At the r2SCAN level, the titanium nickel arsenide TiNiAs2 in Pnma, no. 62 shows an interband imaginary permittivity ε″ at 3 eV of 17 and an interband imaginary permittivity ε″ at 5 eV of 12.
At the r²SCAN+rVV10 shifted to the HSE06 gap level, AgAsSe3F6 in C2/m, no. 12 shows a direct absorption edge (α = 1 μm⁻¹) of 2.98 eV, a calculated excess of the optical onset over the energy gap of 0.23 eV, a direct absorption edge (α = 10 μm⁻¹) of 3.32 eV, a direct absorption coefficient at 589 nm of 0.00 per μm and a theoretical maximum power conversion efficiency of a 0.5 μm thick solar cell from direct absorption of 4.6 %.
According to r²SCAN+rVV10, the lanthanum scandium telluride La3ScTe4 in Cmmm, no. 65 has an interband imaginary permittivity ε″ at 0.5 eV of 11, an interband imaginary permittivity ε″ at 0.75 eV of 4.5, an interband imaginary permittivity ε″ at 1 eV of 3.7, an interband imaginary permittivity ε″ at 1.25 eV of 3.2, an interband imaginary permittivity ε″ at 1.5 eV of 2.7 and an interband imaginary permittivity ε″ at 2 eV of 3.2.
According to r²SCAN+U, the lithium cobalt tin oxide Li4CoSnO6 in C2, no. 5 has an average volume per atom of 9.0 Å^3/atom.
According to r2SCAN, the Ba-La-Ni compound BaLaNi2 in Amm2, no. 38 has a per-atom electron population of the occupied Ba(5p) states of 5.9, an occupied Ba 5p band centre relative to EF of -13.86 eV, a per-atom electron population of the occupied La(5d) states of 2.4, an occupied La 5d band centre relative to EF of -1.94 eV, a per-atom electron population of the occupied La(4f) states of 0.2 and an occupied La 4f band centre relative to EF of -1.63 eV.
At the r2SCAN level, the lanthanum palladium silicide La2PdSi2 in C2/m, no. 12 shows an interband imaginary permittivity ε″ at 0.5 eV of 52, an interband imaginary permittivity ε″ at 0.75 eV of 29, an interband imaginary permittivity ε″ at 1 eV of 20, an interband imaginary permittivity ε″ at 1.25 eV of 18, an interband imaginary permittivity ε″ at 1.5 eV of 17 and an interband imaginary permittivity ε″ at 2 eV of 17.
At the r2SCAN level, MnFeCo2P2 in Pmc21 shows a net magnetization of 0.86 μ_B/atom.
At the r2SCAN level, the Cu-Ga-Al compound Cu10GaAl6 in P-31m, no. 162 shows an optical absorption per unit volume of a small spherical particle in water between 400 and 700 nm of 12 μm²/μm³ and an optical absorption per unit volume of a small spherical particle in water between 700 and 1350 nm of 4.4 μm²/μm³.
According to r2SCAN, Ba5PdN in C2/c has an orbital-resolved DOS at EF for Ba 5d (eV⁻¹ per Ba atom) of 0.52, an orbital-resolved DOS at EF for Pd 4d (eV⁻¹ per Pd atom) of 0.022 and an orbital-resolved DOS at EF for N 2p (eV⁻¹ per N atom) of 0.13.
At the HSE06 level, Sc2TiSe4 in C2/m shows a calculated direct band gap of 1.46 eV.
At the r2SCAN level, the Y-Co-Rh-Ga compound YCoRh2Ga4 in R-3m, no. 166 shows a shear modulus μ of 54.9 GPa, an E of 143 GPa, a transverse contraction ratio of 0.30, a crystallographic density Dx of 8.27 g/cc, a modulus of hydrostatic compression of 118 GPa and a universal anisotropy index A^U of 1.6.
At the r²SCAN+rVV10 level, the potassium sodium thallium chloride K2Na3TlCl6 in C2/m, no. 12 shows a potassium electric field gradient (Vzz) of -1.27 ×10²¹ V/m², an asymmetry parameter η of the K EFG tensor of 0.06, a K quadrupolar coupling constant CQ (absolute value) of 1.85 MHz, a highest-frequency K NQR line of 0.927 MHz, a thallium electric field gradient (Vzz) of -5.01 ×10²¹ V/m² and an asymmetry parameter η of the Tl EFG tensor of 0.34.